Simulation summary

With r2SCAN, we obtain for RbPF6 (Pa-3) a ΔEf of -3.0 eV atom⁻¹.
Calculations on Ag2MoCl6 (R-3) with r2SCAN+U+rVV10 yield a V/N of 23 Å³ per atom.
With r2SCAN, we obtain for InBeCuS3 (Cc) a V/N of 19 Å³ per atom.
Calculations on Mg3LuTlS5 (P21/m) with r2SCAN+rVV10 yield a modulus of rigidity (G) of 40 GPa and an E-modulus of 99 GPa.
Calculations on V2BO4 (Imm2) with PBE yield a maximum atomic magnetic moment μ_max of 0.83 μB, a saturation magnetization of 0.00 T, a magnitude of the spin polarisation P at the Fermi energy of 0.0 % and an E(lowest non-FM order) − E(FM) of -12 meV per magnetic atom.
With PBEsol, we obtain for Os3AgO9 (P6/mmm) a ΔEf of -0.9 eV atom⁻¹.
With r2SCAN, we obtain for PtMoSi (Pnma) a modulus of rigidity (G) of 96 GPa and an E-modulus of 256 GPa.
Calculations on VCoAs2O6 (P4122) with r2SCAN+U yield a maximum atomic magnetic moment μ_max of 2.49 μB, a saturation magnetization of 0.00 T and an E(lowest non-FM order) − E(FM) of -31 meV per magnetic atom.
With r2SCAN+rVV10, we obtain for Ta4AsTe5 (C2/m) a V/N of 26 Å³ per atom.
With r2SCAN, we obtain for GaFe4KO8 (P3) a ΔEf of -1.8 eV atom⁻¹.
With r2SCAN, we obtain for Rh4Mn3As (R-3m) a V/N of 14 Å³ per atom.
Calculations on double perovskite TiNiLa2O6 with r2SCAN+U yield a V/N of 12 Å³ per atom.
Calculations on Li11Sr2O3N3 (P-6m2) with r2SCAN yield a ΔEf of -1.2 eV atom⁻¹.
Calculations on NaSe (P-62m) with HSE06 yield a calculated band gap Eg of 1.0 eV.
Calculations on Nb5O12 (I-4) with r2SCAN yield a ΔEf of -2.9 eV atom⁻¹.
Calculations on ReTa3Te2 (P4mm) with r2SCAN+rVV10 yield a ΔEf of -0.2 eV atom⁻¹.
Calculations on Ir2ThSi2 (I4/mmm) with r2SCAN yield a V/N of 17 Å³ per atom.
With r2SCAN, we obtain for VCu3O4 (I-42m) a density of 5.53 g cm⁻³, a signed distance to the hull of all other phases (positive above) of 50 meV/atom and a cohesive energy (E_coh) of 4.81 eV atom⁻¹.
Calculations on CdLiCsTe2 (P42/mmc) with r2SCAN yield a ΔEf of -1.1 eV atom⁻¹.
With r2SCAN+U+rVV10, we obtain for AgCoBr3 (R3c) a ΔEf of -0.5 eV atom⁻¹.
Calculations on Mn2CaO4 (Cmcm) with r2SCAN+U+rVV10 yield a ΔEf of -2.4 eV atom⁻¹.
With r2SCAN, we obtain for ZnMnGe (P-62m) (remark: the magnetic order is undecided) a maximum atomic magnetic moment μ_max of 4.07 μB, a saturation magnetization of 0.36 T, a magnitude of the spin polarisation P at the Fermi energy of 27 % and an E(lowest non-FM order) − E(FM) of -134 meV per magnetic atom.
With r2SCAN, we obtain for MnZn2PI3 (Pmm2) a ΔEf of -0.6 eV atom⁻¹.
Calculations on AuLiS (Fddd) with r2SCAN+rVV10 yield a net spin moment of 0.0 μB per atom.
Calculations on Hf2OS (P63/mmc) with PBE yield a bulk modulus K of 169 GPa.
Calculations on Pt4Zr3 (R-3) with r2SCAN yield a V/N of 18 Å³ per atom.
With r2SCAN, we obtain for ThSc2SrO6 (P4/nbm) a ΔEf of -3.7 eV atom⁻¹.
With r2SCAN, we obtain for RhRu2V (Cmcm) a ΔEf of -0.2 eV atom⁻¹.
Calculations on RbVTcO5 (C2/c) with r2SCAN+U yield a maximum atomic magnetic moment μ_max of 1.29 μB, a saturation magnetization of 0.00 T and an E(lowest non-FM order) − E(FM) of -266 meV per magnetic atom.
Calculations on CoCs2SiO4 (Cmc21) with PBE yield a net spin moment of 0.0 μB per atom.
Calculations on AlZr2N (P63/mmc) (compare: mixture) with PBE yield a volume per atom (PBE) of 16.51 Å³ per atom and a GGA-PBE formation energy E_form of -1.100 eV atom⁻¹.
Calculations on kesterite ZnCu2SiS4 (I-4) with r2SCAN yield a modulus of rigidity (G) of 39 GPa and an E-modulus of 101 GPa.